DFT results

compound & space group & system & theory & remark & result \\
\hline
NaCs3H4 & Pmmm & - & r2SCAN & - & volume 28.1 Å³/atom \\
rock-salt TiC & - & at 3 GPa & r2SCAN & without LO-TO splitting & highest optical phonon frequency at Γ 522 cm^-1 \\
NiHgAsBr & P3m1, #156 & - & SevenNet-l3i5 (machine-learned potential) & doubtful: it relaxed to a cell whose proportions differ from the given one's by over 8% & volume 23.5 Å³/atom \\
Sc2AlN3 & P-3m1, #164 & +1.6% uniaxial strain along [0001], other dimensions held & PBE & - & strain energy 3.520 meV/atom; tension-positive uniaxial stress 7.331 GPa \\
LiZnSb & P6_3mc, #186 & -2.4% uniaxial strain along [010] & LDA & - & mean ε_trans 0.684 % \\
B2 CoAl & Pm-3m, #221 & +3% uniaxial strain along [111] & PBE & - & mean density of states in a window of roughly ±0.2 eV centred on EF 0.431 states/eV per atom; average vF 3.087 10⁵ m/s; strain energy 10.06 meV/atom; tension-positive uniaxial stress 8.733 GPa \\
NaYF4 & R-3m & - & PBEsol & - & average electron effective mass 0.57 mₑ \\
InGa3Al2P6 & Cm & - & PBEsol & - & mh* (harmonic average over directions) 0.315 mₑ \\
WGeO4 & Pnna, #52 & - & PET-OMAD-S (machine-learned potential) & - & volume 13.0 Å³/atom \\
MoAg & Cmmm, #65 & +0.75% shear strain between [010] and [100] & PBEsol & without LO-TO splitting & highest optical phonon frequency at Γ 211 cm^-1 \\
MgLa2BiO6 & R-3, #148 & - & r2SCAN+rVV10 & - & mean density of states in a window of roughly ±0.2 eV centred on EF 0.431 states/eV per atom \\
Sr2TaSnO6 & Fm-3m, #225 & - & PBE & - & density 6.429 g cm⁻³; mean nearest-neighbour (NN) spacing 2.208 angstrom; cell length a 8.386 angstrom; Ta-site bond length averaged over the 6 nearest neighbours 1.993 angstrom \\